Computed values

Task: estimate the optB88-vdW//r²SCAN+rVV10 result for the reaction Ru(tmm)(CO)3 → Ru(tmm)(CO)2* + CO* (Ru(tmm)(CO)3 = tricarbonyl(trimethylenemethane)ruthenium) at a full inhibitor layer of HCOOH (bound by HCOOH → CHO2* + ½ H2; 6.7 per nm²), less one molecule per cell, on bare Cu(111) surface (1.48 nm² cell) (remark: not checked against measurements; from a constrained structure, not a true saddle; the inhibitors move aside, over an unknown barrier; the top may be a constrained point on the way into the layer).
Answer: ΔE‡ relative to the separated reactants 0.57 eV, ΔE‡ (from the adsorbed state) 1.46 eV and inhibitor-induced shift in transition-state energy (inhibited minus uninhibited surface, each at its best site) 0.61 eV

Q: What does optB88-vdW//r²SCAN+rVV10 give for the reaction O-H* + SiHCl3 → O-SiHCl2* + HCl on a-SiO₂ with an OH site density of 4.1 sites/nm² (1.45 nm² cell) (remark: r2SCAN+rVV10 missed its lab check on barriers; a lower path may exist; one patch of a glass that a learned potential made; the reference surface relaxed to a lower form; the slab has a lower form)?
A: The ΔE‡ relative to the separated reactants is 0.17 eV.

Q: What does r²SCAN+rVV10 give for the reaction [C4H10Si]H* + Ru(EtCp)2 → [C4H10Si]Ru(EtCp)* + EtCpH (Ru(EtCp)2 = bis(ethylcyclopentadienyl)ruthenium) at a full inhibitor layer of butylsilane (bound by SiH3(nBu) → SiC4H11* + ½ H2; 5.6 per nm²) on bare TiN(100) slab (1.78 nm² cell) (remark: not checked against measurements; from a constrained structure, not a true saddle; other bonds change too)?
A: The ΔE‡ relative to the separated reactants is 7.23 eV and the ΔE‡ (from the adsorbed state) is 7.71 eV.

Q: What does optB88-vdW//r²SCAN+rVV10 give for the reaction [C4H9S]* + SiH3(NiPr2) → NiPr2* + [C4H9S]SiH3 (SiH3(NiPr2) = (diisopropylamino)silane) at a full inhibitor layer of butanethiol (bound by BuSH → C4H9S* + ½ H2; 6.1 per nm²) on bare W(110) surface (1.48 nm² cell) (remark: not checked against measurements; from a constrained structure, not a true saddle)?
A: The ΔE‡ relative to the separated reactants is 7.80 eV and the ΔE‡ (from the adsorbed state) is 8.33 eV.

Task: estimate the optB88-vdW//r²SCAN+rVV10 result for the reaction HfCl4 → HfCl3* + Cl* at a full inhibitor layer of pinacolborane (bound by HBpin + H* → BC6H12O2* + H2; 3.3 per nm²) on a-HfO₂ with an OH site density of 6.7 sites/nm² (1.19 nm² cell) (remark: not checked against measurements; one patch of a glass that a learned potential made; the top may be a constrained point on the way into the layer).
Answer: ΔE‡ relative to the separated reactants 2.72 eV and inhibitor-induced shift in transition-state energy (inhibited minus uninhibited surface, each at its best site) 4.72 eV

Task: estimate the rev-vdW-DF2//r²SCAN+rVV10 result for the reaction Ta(NtBu)(NMe2)3 → Ta(NtBu)(NMe2)2* + NMe2* (Ta(NtBu)(NMe2)3 = (tert-butylimido)tris(dimethylamido)tantalum) at a full inhibitor layer of butanethiol (bound by BuSH → C4H9S* + ½ H2; 5.7 per nm²), less one molecule per cell, on bare Ru(0001) surface (1.57 nm² cell) (remark: not checked against measurements; a structure isn't fully relaxed; from a constrained structure, not a true saddle).
Answer: ΔE‡ relative to the separated reactants 5.09 eV, ΔE‡ (from the adsorbed state) 5.75 eV and inhibitor-induced shift in transition-state energy (inhibited minus uninhibited surface, each at its best site) 8.00 eV

Q: What does r²SCAN+rVV10 give for the reaction MoO2Cl2 → MoOCl2* + O* at a full inhibitor layer of aniline (bound by aniline → C6H6N* + ½ H2; 3.9 per nm²) on Mo(110) surface covered by half a monolayer of oxygen on triply coordinated sites in a (2×1) pattern (1.82 nm² cell) (remark: not checked against measurements; the top may be a constrained point on the way into the layer)?
A: The ΔE‡ relative to the separated reactants is 0.47 eV and the inhibitor-induced shift in transition-state energy (inhibited minus uninhibited surface, each at its best site) is 2.66 eV.

Q: What does optB88-vdW//r²SCAN+rVV10 give for the reaction Ru(cymene)(chd) → Ru(cymene)* + chd* (Ru(cymene)(chd) = (1,3-cyclohexadiene)(p-cymene)ruthenium) on bare Co(0001) surface (1.47 nm² cell) (remark: r2SCAN+rVV10 missed its lab check on barriers)?
A: The ΔE‡ relative to the separated reactants is -0.31 eV.